Computed values

crystal & symmetry & functional & result \\
\hline
Y$_2$WMoC$_3$ & Cm & r²SCAN & imaginary dielectric function ε$_2$ (interband only) at 0.5 eV 35; imaginary dielectric function ε$_2$ (interband only) at 0.75 eV 33; imaginary dielectric function ε$_2$ (interband only) at 1 eV 24; imaginary dielectric function ε$_2$ (interband only) at 1.25 eV 24; imaginary dielectric function ε$_2$ (interband only) at 1.5 eV 17; imaginary dielectric function ε$_2$ (interband only) at 2 eV 14 \\
Pt5Cu2Si & Pbam & r²SCAN & imaginary dielectric function ε$_2$ (interband only) at 0.5 eV 83; imaginary dielectric function ε$_2$ (interband only) at 0.75 eV 68; imaginary dielectric function ε$_2$ (interband only) at 1 eV 52; imaginary dielectric function ε$_2$ (interband only) at 1.25 eV 40; imaginary dielectric function ε$_2$ (interband only) at 1.5 eV 31; imaginary dielectric function ε$_2$ (interband only) at 2 eV 20 \\
Ti$_4$SnC$_2$P & P$\bar{6}$m2 & r²SCAN & imaginary dielectric function ε$_2$ (interband only) at 3 eV 16; imaginary dielectric function ε$_2$ (interband only) at 5 eV 11 \\
WPd$_2$Au & P4/mmm & r²SCAN & imaginary dielectric function ε$_2$ (interband only) at 3 eV 21; imaginary dielectric function ε$_2$ (interband only) at 5 eV 8.2 \\
In$_6$Ga & C2/m & r²SCAN & imaginary dielectric function ε$_2$ (interband only) at 3 eV 5.2; imaginary dielectric function ε$_2$ (interband only) at 5 eV 1.2 \\
Zn2GaAl4 & R-3m & r²SCAN & imaginary dielectric function ε$_2$ (interband only) at 0.5 eV 197; imaginary dielectric function ε$_2$ (interband only) at 0.75 eV 92; imaginary dielectric function ε$_2$ (interband only) at 1 eV 50; imaginary dielectric function ε$_2$ (interband only) at 1.25 eV 42; imaginary dielectric function ε$_2$ (interband only) at 1.5 eV 37; imaginary dielectric function ε$_2$ (interband only) at 2 eV 31 \\
Fe3AuAl4 & P4/mmm & r²SCAN & imaginary dielectric function ε$_2$ (interband only) at 0.5 eV 31; imaginary dielectric function ε$_2$ (interband only) at 0.75 eV 23; imaginary dielectric function ε$_2$ (interband only) at 1 eV 22; imaginary dielectric function ε$_2$ (interband only) at 1.25 eV 21; imaginary dielectric function ε$_2$ (interband only) at 1.5 eV 23; imaginary dielectric function ε$_2$ (interband only) at 2 eV 18 \\
Mg$_4$Pt$_3$Ag & R$\bar{3}$m & r²SCAN & imaginary dielectric function ε$_2$ (interband only) at 3 eV 6.4; imaginary dielectric function ε$_2$ (interband only) at 5 eV 3.5 \\
La$_5$RuZn$_2$ & Pbam & r²SCAN & imaginary dielectric function ε$_2$ (interband only) at 3 eV 11; imaginary dielectric function ε$_2$ (interband only) at 5 eV 5.8 \\
tetragonal Ru$_2$Sn$_3$ & - & r²SCAN & imaginary dielectric function ε$_2$ (interband only) at 0.5 eV 0.14; imaginary dielectric function ε$_2$ (interband only) at 0.75 eV 0.40; imaginary dielectric function ε$_2$ (interband only) at 1 eV 4.6; imaginary dielectric function ε$_2$ (interband only) at 1.25 eV 23; imaginary dielectric function ε$_2$ (interband only) at 1.5 eV 28; imaginary dielectric function ε$_2$ (interband only) at 2 eV 20 \\
ordered Ba$_{0.5}$Sr$_{0.5}$RhSn & P4mm, No. 99 & r²SCAN & imaginary dielectric function ε$_2$ (interband only) at 3 eV 7.3; imaginary dielectric function ε$_2$ (interband only) at 5 eV 4.5 \\
Ge2Se3 & R-3m & r2SCAN+rVV10 & imaginary dielectric function ε$_2$ (interband only) at 3 eV 12; imaginary dielectric function ε$_2$ (interband only) at 5 eV 13 \\
V2WPd & Cmmm & r²SCAN & imaginary dielectric function ε$_2$ (interband only) at 3 eV 20; imaginary dielectric function ε$_2$ (interband only) at 5 eV 12 \\
Sr$_3$InO & C2/m & r2SCAN+rVV10 & imaginary dielectric function ε$_2$ (interband only) at 3 eV 3.6; imaginary dielectric function ε$_2$ (interband only) at 5 eV 3.3 \\
FeCo$_2$Ni & I$\bar{4}$m2 & r²SCAN & imaginary dielectric function ε$_2$ (interband only) at 3 eV 18; imaginary dielectric function ε$_2$ (interband only) at 5 eV 4.9 \\
LaRh3Sn2 & Imma & r²SCAN & imaginary dielectric function ε$_2$ (interband only) at 0.5 eV 74; imaginary dielectric function ε$_2$ (interband only) at 0.75 eV 53; imaginary dielectric function ε$_2$ (interband only) at 1 eV 38; imaginary dielectric function ε$_2$ (interband only) at 1.25 eV 32; imaginary dielectric function ε$_2$ (interband only) at 1.5 eV 25; imaginary dielectric function ε$_2$ (interband only) at 2 eV 17 \\
Rh$_6$Ge$_2$Si & P$\bar{6}$2m & r²SCAN & imaginary dielectric function ε$_2$ (interband only) at 3 eV 12; imaginary dielectric function ε$_2$ (interband only) at 5 eV 8.1 \\
ScAlGe$_2$ & I4/mmm & r²SCAN & imaginary dielectric function ε$_2$ (interband only) at 0.5 eV 97; imaginary dielectric function ε$_2$ (interband only) at 0.75 eV 55; imaginary dielectric function ε$_2$ (interband only) at 1 eV 39; imaginary dielectric function ε$_2$ (interband only) at 1.25 eV 37; imaginary dielectric function ε$_2$ (interband only) at 1.5 eV 34; imaginary dielectric function ε$_2$ (interband only) at 2 eV 32 \\
Cu$_3$ZrTe$_4$ & P$\bar{4}$3m & r2SCAN+rVV10 & imaginary dielectric function ε$_2$ (interband only) at 0.5 eV 14; imaginary dielectric function ε$_2$ (interband only) at 0.75 eV 4.6; imaginary dielectric function ε$_2$ (interband only) at 1 eV 3.9; imaginary dielectric function ε$_2$ (interband only) at 1.25 eV 2.3; imaginary dielectric function ε$_2$ (interband only) at 1.5 eV 1.7; imaginary dielectric function ε$_2$ (interband only) at 2 eV 0.55 \\
La$_3$NbSb$_5$ & P6$_3$/mcm & r2SCAN+rVV10 & imaginary dielectric function ε$_2$ (interband only) at 0.5 eV 32; imaginary dielectric function ε$_2$ (interband only) at 0.75 eV 28; imaginary dielectric function ε$_2$ (interband only) at 1 eV 27; imaginary dielectric function ε$_2$ (interband only) at 1.25 eV 23; imaginary dielectric function ε$_2$ (interband only) at 1.5 eV 26; imaginary dielectric function ε$_2$ (interband only) at 2 eV 17 \\
HfCu$_4$Zn$_5$ & P4/mmm & r²SCAN & imaginary dielectric function ε$_2$ (interband only) at 3 eV 10; imaginary dielectric function ε$_2$ (interband only) at 5 eV 6.4 \\
Sc$_4$NiRh$_2$Pd & R$\bar{3}$m & r²SCAN & imaginary dielectric function ε$_2$ (interband only) at 3 eV 7.6; imaginary dielectric function ε$_2$ (interband only) at 5 eV 13 \\
Ni$_4$AuAl$_5$ & P4/mmm & r²SCAN & imaginary dielectric function ε$_2$ (interband only) at 3 eV 10; imaginary dielectric function ε$_2$ (interband only) at 5 eV 7.6 \\
Ag2ZnGeTe4 & I-42m & r2SCAN+rVV10 & imaginary dielectric function ε$_2$ (interband only) at 3 eV 7.7; imaginary dielectric function ε$_2$ (interband only) at 5 eV 9.3 \\
Yb4As2O & I4/mmm & r²SCAN & imaginary dielectric function ε$_2$ (interband only) at 3 eV 4.9; imaginary dielectric function ε$_2$ (interband only) at 5 eV 8.3 \\
Ti$_4$Ni$_2$P$_3$ & Amm2 & r²SCAN & imaginary dielectric function ε$_2$ (interband only) at 0.5 eV 66; imaginary dielectric function ε$_2$ (interband only) at 0.75 eV 42; imaginary dielectric function ε$_2$ (interband only) at 1 eV 37; imaginary dielectric function ε$_2$ (interband only) at 1.25 eV 37; imaginary dielectric function ε$_2$ (interband only) at 1.5 eV 28; imaginary dielectric function ε$_2$ (interband only) at 2 eV 19 \\
LaCuAl$_2$ & Cmcm & r²SCAN & imaginary dielectric function ε$_2$ (interband only) at 3 eV 12; imaginary dielectric function ε$_2$ (interband only) at 5 eV 8.9 \\
Ba$_2$Au$_3$In$_4$Sn & P$\bar{4}$m2 & r²SCAN & imaginary dielectric function ε$_2$ (interband only) at 0.5 eV 79; imaginary dielectric function ε$_2$ (interband only) at 0.75 eV 47; imaginary dielectric function ε$_2$ (interband only) at 1 eV 32; imaginary dielectric function ε$_2$ (interband only) at 1.25 eV 23; imaginary dielectric function ε$_2$ (interband only) at 1.5 eV 26; imaginary dielectric function ε$_2$ (interband only) at 2 eV 15 \\
Ta$_5$Nb$_4$Rh$_2$ & C2/m & r²SCAN & imaginary dielectric function ε$_2$ (interband only) at 0.5 eV 121; imaginary dielectric function ε$_2$ (interband only) at 0.75 eV 85; imaginary dielectric function ε$_2$ (interband only) at 1 eV 66; imaginary dielectric function ε$_2$ (interband only) at 1.25 eV 52; imaginary dielectric function ε$_2$ (interband only) at 1.5 eV 41; imaginary dielectric function ε$_2$ (interband only) at 2 eV 28 \\
Ti2Pd9Ag & P4/mmm & r²SCAN & imaginary dielectric function ε$_2$ (interband only) at 3 eV 21; imaginary dielectric function ε$_2$ (interband only) at 5 eV 6.0 \\
FeNi & Fd$\bar{3}$m & r²SCAN & imaginary dielectric function ε$_2$ (interband only) at 3 eV 12; imaginary dielectric function ε$_2$ (interband only) at 5 eV 6.2 \\
Ti$_4$C$_2$As & Cmcm & r²SCAN & imaginary dielectric function ε$_2$ (interband only) at 0.5 eV 47; imaginary dielectric function ε$_2$ (interband only) at 0.75 eV 46; imaginary dielectric function ε$_2$ (interband only) at 1 eV 36; imaginary dielectric function ε$_2$ (interband only) at 1.25 eV 26; imaginary dielectric function ε$_2$ (interband only) at 1.5 eV 20; imaginary dielectric function ε$_2$ (interband only) at 2 eV 14 \\